Computed values

[PBE] Zr₂GaSi₃ (space group C2/m, No. 12): mean distance from the Ga site to its 8 nearest neighbours = 2.785 Å